| formula | case | theory | remark | lower limit of log_10[R_uptake(Co(0001))/R_uptake(SiOCH)] at 150 °C | upper bound for the uptake rate on Co(0001) relative to that on SiOCH, as log10, at 150 °C |
|---|---|---|---|---|---|
| bare Co(0001) versus methylated amorphous SiO2 (a model of SiOCH), with 2.8 Si-CH3 and 1.4 OH per nm² | initial uptake of bis(ethylcyclopentadienyl)ruthenium after the inhibitor 3-hexyne (100 Pa; a full layer wherever it stays), precursor at 10 Pa | transition-state theory on optB88-vdW//r2SCAN+rVV10 (no better than guessing on published processes) | r2SCAN+rVV10 missed its lab check on sticking probabilities; first steps on ideal surfaces, not a film's selectivity; one patch of a glass that a learned potential made; the limits are for a further step that takes 1 s or no time; the slab may have a lower form; this approach missed its lab check on selectivity; uptake on Co(0001) is rough; uptake on SiOCH may be too high | -5.3 | -1.6 |